According to r²SCAN, the Fe_Ga-N_i complex in wurtzite GaN (space group P6_3mc) (charge 0, Cs symmetry, local vibrational mode: the highest of 4, mainly a stretch of N-N) has a harmonic wavenumber shift Δν for ¹⁵N-for-¹⁴N substitution at the defect's nitrogen atom of -24.1 cm^-1 and a harmonic isotopic shift on substituting ¹⁵N for ¹⁴N at a site 1.32 Å from the defect's N of -18.0 cm^-1.
At the r²SCAN level, O on As's site next to O on As's site in zinc-blende AlAs (space group F-43m) (charge +2, C2v symmetry, local vibrational mode: the 3rd highest of 10 found about its light atoms, shared by the defect's O and O) (remark: further local modes may be missing) shows a ¹⁶O → ¹⁸O isotope shift of the harmonic frequency (both defect O atoms substituted) of -18.2 cm^-1.
According to r²SCAN, the Si_La-Si_La complex in hexagonal La2O3 (charge 0, C1 but nearly Cs symmetry, local vibrational mode: the 4th highest of 6) (remark: its lab check passed, but had no case like this) has a vibrational isotope shift Δν in the harmonic approximation with both Si atoms of the complex changed from ²⁸Si to ³⁰Si of -5.1 cm^-1.
At the r²SCAN level, the Si_Hf-V_Hf complex in o-HfO2 (space group Pca2_1) (charge -4, C1 symmetry, local vibrational mode: the highest of 3, mainly a stretch of O-Si) (remark: its lab check passed, but had no case like this) shows a change in harmonic wavenumber when the defect's silicon-28 atom is replaced by silicon-30 of -13.2 cm^-1 and a harmonic isotopic shift on replacing ¹⁶O with ¹⁸O at a site 1.58 Å from the defect's Si of -34.2 cm^-1.
At the r²SCAN level, the Si_Ge-Y_Ge complex in α-quartz GeO2 (charge -1, C1 symmetry, local vibrational mode: the 3rd highest of 7, in a phonon gap) (remark: its lab check passed, but had no case like this; the structure may be metastable in r2SCAN) shows a change in harmonic wavenumber when the defect's silicon-28 atom is replaced by silicon-30 of -3.8 cm^-1 and a harmonic isotopic shift on replacing ¹⁶O with ¹⁸O at a site 1.65 Å from the defect's Si of -13.4 cm^-1.
At the r²SCAN level, W on Hf's site next to interstitial H in HfZrO4 (space group Pc) (polar orthorhombic phase, Hf and Zr in alternate (001) planes, charge +1, C1 symmetry, local vibrational mode: the highest of 3, mainly a stretch of O-H) shows a H→D isotope shift of the defect's harmonic vibrational frequency of -971.4 cm^-1, a ν(H)/ν(D) (harmonic, H → D at the defect) of 1.375 and a harmonic isotopic shift on replacing ¹⁶O with ¹⁸O at a site 0.97 Å from the defect's H of -11.2 cm^-1.
At the r²SCAN level, the Sn_In-H_i complex in CuAu-type In0.5Ga0.5As (In and Ga in alternate (001) planes (the real alloy is mostly random), charge 0, Cs symmetry, local vibrational mode: the 2nd highest of 3, a bend or wag of H across its bond to Sn) shows a H→D isotope shift of the defect's harmonic vibrational frequency of -216.3 cm^-1 and a ν(H)/ν(D) (harmonic, H → D at the defect) of 1.407.
At the r²SCAN level, the Cd_In-H_i complex in zinc-blende InP (charge 0, C3v symmetry, local vibrational mode: the highest of 3 found about its light atoms, mainly a stretch of P-H) shows a H→D isotope shift of the defect's harmonic vibrational frequency of -679.8 cm^-1 and a ν(H)/ν(D) (harmonic, H → D at the defect) of 1.395.
At the r²SCAN level, the P_Si-V_Zr complex in O4SiZr (space group I4_1/amd) (charge -1, C1 symmetry, local vibrational mode: the 3rd highest of 3 found about its light atoms, in a phonon gap) (remark: its lab check passed, but had no case like this) shows a harmonic ¹⁶O → ¹⁸O isotope shift for the defect O atom of -8.2 cm^-1.
At the r²SCAN level, the N_S-V_S complex in tungstenite (S2W) (space group P6_3/mmc) (2H polytype, at the measured lattice, charge -1, C1 symmetry, local vibrational mode: the 2nd highest of 4) shows a harmonic wavenumber shift Δν for ¹⁵N-for-¹⁴N substitution at the defect's nitrogen atom of -19.5 cm^-1.
According to r²SCAN, C on As's site next to Ga on As's site in zinc-blende GaAs (space group F-43m) (charge +1, Cs symmetry, local vibrational mode: the 2nd highest of 3) (remark: the structure may be metastable in r2SCAN; the ground state's spin is unsure) has a harmonic vibrational frequency shift on substituting ¹³C for the defect's ¹²C of -20.9 cm^-1.
At the r²SCAN level, the Ga_Al-N_i complex in wurtzite AlN (charge +1, Cs symmetry, local vibrational mode: the only one, mainly a stretch of N-N) shows a harmonic wavenumber shift Δν for ¹⁵N-for-¹⁴N substitution at the defect's nitrogen atom of -25.9 cm^-1 and a harmonic isotopic shift on substituting ¹⁵N for ¹⁴N at a site 1.27 Å from the defect's N of -24.5 cm^-1.
According to r²SCAN, the N_O-Li_i complex in B4 OZn (charge 0, Cs symmetry, local vibrational mode: the 2nd highest of 6) (remark: its lab check passed, but had no case like this) has a harmonic wavenumber shift Δν for ¹⁵N-for-¹⁴N substitution at the defect's nitrogen atom of -15.4 cm^-1 and a harmonic frequency shift on replacing the defect's ⁷Li with ⁶Li of 4.6 cm^-1.
According to r²SCAN, the C_Al-Ga_Al complex in α-Al2O3 (charge +3, C1 symmetry, local vibrational mode: the highest of 3) (remark: its lab check passed, but had no case like this) has a harmonic vibrational frequency shift on substituting ¹³C for the defect's ¹²C of -41.3 cm^-1 and a harmonic isotopic shift on replacing ¹⁶O with ¹⁸O at a site 1.29 Å from the defect's C of -10.9 cm^-1.
At the r²SCAN level, the N_S-V_S complex in 2H-MoS2 (2H polytype, at the measured lattice, charge -1, C3v symmetry, local vibrational mode: the highest of 2, 2-fold degenerate) shows a harmonic wavenumber shift Δν for ¹⁵N-for-¹⁴N substitution at the defect's nitrogen atom of -20.7 cm^-1.
At the r²SCAN level, the V_Zn-H_i complex in zinc-blende SZn (space group F-43m) (charge -1, C3v symmetry, local vibrational mode: the 2nd highest of 3, a bend or wag of H across its bond to S, 2-fold degenerate) shows a H→D isotope shift of the defect's harmonic vibrational frequency of -148.4 cm^-1 and a ν(H)/ν(D) (harmonic, H → D at the defect) of 1.351.
At the r²SCAN level, B_Mg in rock-salt MgO (charge -1, C4v symmetry, local vibrational mode: the only one, mainly a stretch of O-B) (remark: its lab check passed, but had no case like this) shows a Δω_harm (¹¹B→¹⁰B at defect B) of 27.5 cm^-1 and a harmonic isotopic shift on replacing ¹⁶O with ¹⁸O at a site 1.35 Å from the defect's B of -28.6 cm^-1.
According to r²SCAN, the N_P-O_P complex in zinc-blende GaP (space group F-43m) (charge 0, Cs symmetry, local vibrational mode: the 2nd highest of 5) has a harmonic wavenumber shift Δν for ¹⁵N-for-¹⁴N substitution at the defect's nitrogen atom of -14.9 cm^-1.
At the r²SCAN level, the Ti_Si-N_i complex in 4H-CSi (space group P6_3mc) (4H polytype, charge 0, Cs symmetry, local vibrational mode: the 2nd highest of 2, mostly of atoms other than the defect's N, in a phonon gap) (remark: its lab check passed, but had no case like this) shows a harmonic wavenumber shift Δν for ¹⁵N-for-¹⁴N substitution at the defect's nitrogen atom of -1.7 cm^-1 and a Δν_harm (¹²C→¹³C, one C at 1.34 Å from defect N) of -14.2 cm^-1.
According to r²SCAN, the K_Sn-H_i complex in tetragonal OSn (charge 0, C1 but nearly Cs symmetry, local vibrational mode: the highest of 3, mainly a stretch of O-H) (remark: the structure may be metastable in r2SCAN) has a H→D isotope shift of the defect's harmonic vibrational frequency of -919.0 cm^-1, a ν(H)/ν(D) (harmonic, H → D at the defect) of 1.372 and a harmonic isotopic shift on replacing ¹⁶O with ¹⁸O at a site 0.98 Å from the defect's H of -11.5 cm^-1.
At the r²SCAN level, the Al_Zr-Si_Zr complex in monoclinic O2Zr (charge -1, C1 symmetry, local vibrational mode: the 2nd highest of 3) (remark: its lab check passed, but had no case like this) shows a change in harmonic wavenumber when the defect's silicon-28 atom is replaced by silicon-30 of -10.7 cm^-1.
According to r²SCAN, the Si_Sb-Te_Sb complex in GaSb-I (charge 0, Cs symmetry, local vibrational mode: the 2nd highest of 3) has a change in harmonic wavenumber when the defect's silicon-28 atom is replaced by silicon-30 of -9.7 cm^-1.